Task: estimate the DFT-r2SCAN result for a-HfO$_{2}$-SiO$_{2}$-Al$_{2}$O$_{3}$-TiO$_{2}$ (24 mol% SiO$_{2}$, 5.2 mol% TiO$_{2}$ and 4.2 mol% Al$_{2}$O$_{3}$, balance HfO$_{2}$) (remark: a learned potential made the glass).
Answer: low-frequency dielectric constant 13.9

Task: estimate the DFT-r2SCAN result for a-Zn$_{0.53}$Sn$_{0.47}$O$_{1.47}$ (remark: a learned potential made the glass).
Answer: low-frequency dielectric constant 14.1

Q: What does DFT-r2SCAN give for a-Sn$_{0.7}$Ga$_{0.15}$In$_{0.15}$O$_{1.85}$ (remark: a learned potential made the glass)?
A: The low-frequency dielectric constant is 14.1.

Q: What does DFT-r2SCAN give for amorphous La$_{2}$O$_{3}$/SiO$_{2}$-doped HfO$_{2}$ (7.5 mol% La$_{2}$O$_{3}$ and 7.5 mol% SiO$_{2}$) (remark: a learned potential made the glass)?
A: The low-frequency dielectric constant is 18.0.

Task: estimate the DFT-r2SCAN result for amorphous Zr52Hf39Si9 oxide (remark: a learned potential made the glass).
Answer: low-frequency dielectric constant 20.2

Task: estimate the DFT-r2SCAN result for a-La$_{0.64}$Si$_{0.2}$Hf$_{0.16}$ON$_{0.45}$ (remark: a learned potential made the glass).
Answer: low-frequency dielectric constant 23.5

Q: What does DFT-r2SCAN give for a-In$_{2}$O$_{3}$-SnO$_{2}$-Ga$_{2}$O$_{3}$-ZnO (40 mol% SnO$_{2}$, 11.9 mol% ZnO and 7.4 mol% Ga$_{2}$O$_{3}$, balance In$_{2}$O$_{3}$) (remark: a learned potential made the glass)?
A: The low-frequency dielectric constant is 14.5.

Task: estimate the DFT-r2SCAN result for a-B$_{2}$O$_{3}$-Y$_{2}$O$_{3}$ (39 mol% Y$_{2}$O$_{3}$, balance B$_{2}$O$_{3}$) (remark: a learned potential made the glass).
Answer: low-frequency dielectric constant 9.96

Task: estimate the DFT-r2SCAN result for a-HfO$_{2}$-Sc$_{2}$O$_{3}$-TiO$_{2}$ (16.3 mol% TiO$_{2}$ and 8.7 mol% Sc$_{2}$O$_{3}$, balance HfO$_{2}$) (remark: a learned potential made the glass).
Answer: low-frequency dielectric constant 19.9

Task: estimate the DFT-r2SCAN result for a-HfO$_{2}$-La$_{2}$O$_{3}$-Ta$_{2}$O$_{5}$ (26.5 mol% La$_{2}$O$_{3}$ and 20.6 mol% Ta$_{2}$O$_{5}$, balance HfO$_{2}$) (remark: a learned potential made the glass).
Answer: low-frequency dielectric constant 20.9

Task: estimate the DFT-r2SCAN result for amorphous Zr56Hf23La13Si8 oxide (remark: a learned potential made the glass).
Answer: low-frequency dielectric constant 22.4

Q: What does DFT-r2SCAN give for a-HfO$_{2}$-SrO-Sc$_{2}$O$_{3}$ (35.9 mol% SrO and 2.6 mol% Sc$_{2}$O$_{3}$, balance HfO$_{2}$) (remark: a learned potential made the glass)?
A: The low-frequency dielectric constant is 15.6.

Q: What does DFT-r2SCAN give for a-In$_{2}$O$_{3}$-GeO$_{2}$-SiO$_{2}$-ZnO (29.5 mol% GeO$_{2}$, 18.8 mol% SiO$_{2}$ and 17.4 mol% ZnO, balance In$_{2}$O$_{3}$) (remark: a learned potential made the glass)?
A: The low-frequency dielectric constant is 12.0.

Task: estimate the DFT-r2SCAN result for a-SnO$_{2}$-SiO$_{2}$-HfO$_{2}$ (20 mol% SiO$_{2}$ and 11 mol% HfO$_{2}$, balance SnO$_{2}$) (remark: a learned potential made the glass).
Answer: low-frequency dielectric constant 13.0

Task: estimate the DFT-r2SCAN result for a-In$_{2}$O$_{3}$-SiO$_{2}$-Ga$_{2}$O$_{3}$ (30.5 mol% SiO$_{2}$ and 13.6 mol% Ga$_{2}$O$_{3}$, balance In$_{2}$O$_{3}$) (remark: a learned potential made the glass).
Answer: low-frequency dielectric constant 13.7

Task: estimate the DFT-r2SCAN result for a-Ta$_{2}$O$_{5}$-ZrO$_{2}$-BaO-SiO$_{2}$ (22.7 mol% ZrO$_{2}$, 13.6 mol% BaO and 12.1 mol% SiO$_{2}$, balance Ta$_{2}$O$_{5}$) (remark: a learned potential made the glass).
Answer: low-frequency dielectric constant 17.4